First-principles data

HSE06 ΔSCF run on SiO2/Si(001) stack, O atom (bonded to 2 Si at 1.61 to 1.62 Å with an angle of 131°; 3.4 Å from the defect's centre; 1.4 Å into the amorphous SiO2 from the interface) at a Si dangling bond (backed by three Si, a model of the Pb1 centre) (charge 0; spin moment 1 μB; 0.7 Å into the Si from the interface) in a stack (remark: atoms' shifts narrowly missed their lab check; one small model of the interface; the mean of any spin-split line) finished: oxygen 1s binding energy minus its average over the interior of the amorphous SiO2 lacking the defect = -0.73 eV
r²SCAN ΔSCF run on a-In–Ga–Zn–O with cation ratio In:Ga:Zn = 3:1:1, O atom (neighbours In at 2.07 Å (which has 5 O), In at 2.18 Å (6 O), In at 2.25 Å (6 O)), quenched structure 4, no defects (remark: not checked against measurements; a learned potential made the glass) finished: XPS chemical shift ΔEb of the O 1s level relative to its mean in the defect-free film = -0.74 eV
r²SCAN ΔSCF run on a-In–Ga–Zn–O with cation ratio In:Ga:Zn = 1:3:6, O atom (neighbours Ga at 1.84 Å (which has 4 O), Ga at 1.87 Å (5 O), Zn at 1.92 Å (4 O)), quenched structure 4, no defects (remark: not checked against measurements; a learned potential made the glass) finished: XPS chemical shift ΔEb of the O 1s level relative to its mean in the defect-free film = 0.30 eV
r²SCAN ΔSCF run on a-In–Ga–Zn–O with cation ratio In:Ga:Zn = 2:1:1, O atom (neighbours Zn at 1.89 Å (which has 3 O), Zn at 1.99 Å (4 O), In at 2.16 Å (4 O), In at 2.28 Å (6 O); 2.69 Å from the defect) at an O vacancy (charge 0; the missing O was bonded to 2 In and 2 Zn; nearest metals Zn at 1.6 Å, In at 1.9 Å, In at 2.2 Å, Zn at 2.4 Å and In at 3.5 Å) (remark: not checked against measurements; a learned potential made the glass) finished: XPS chemical shift ΔEb of the O 1s level relative to its mean in the defect-free film = 0.48 eV